DFT results

* ordered TiTe0.5Se1.5 [No. 12]: hybrid DFT (HSE06) calculated Eg 0.00 eV
* MgMnAu2O6 [No. 15]: hybrid DFT (HSE06) calculated Eg 2.37 eV
* YNi4Pt8 [No. 139]: DFT (r2SCAN) calculated Eg 0.00 eV
* CaTeF6 [No. 225]: hybrid DFT (HSE06) calculated Eg 5.75 eV
* RbIn4I5 [No. 87]: r²SCAN+rVV10 calculated Eg 1.80 eV
* TiO2 [I4/mmm]: DFT (r2SCAN) calculated Eg 2.09 eV [experiment: TiO2 (phase not stated): band gap = 3.0 eV (bulk)]
* Rb4Ac3PuS8 [No. 166]: r²SCAN+rVV10 calculated Eg 0.97 eV
* La2Pt3Sn5 [No. 36]: DFT (r2SCAN) calculated Eg 0.00 eV
* Pb2MnBr6 [C2/m]: hybrid DFT (HSE06) calculated Eg 3.69 eV
* InSbTe3 [No. 160]: GW (G0W0@HSE06) calculated Eg 0.33 eV
* RbNa3Pa4S12 [No. 204]: hybrid DFT (HSE06) calculated Eg 2.70 eV
* TiAuSi [Pnma]: DFT (r2SCAN) calculated Eg 0.00 eV
* GdHg3 [No. 194]: DFT (r2SCAN) calculated Eg 0.00 eV
* Y3Ag3TeS8 [No. 166]: hybrid DFT (HSE06) calculated Eg 2.22 eV
* Cu3FeCmTi3O12 [R-3]: hybrid DFT (HSE06) calculated Eg 2.81 eV
* RbAgF3 [No. 140]: hybrid DFT (HSE06) calculated Eg 0.00 eV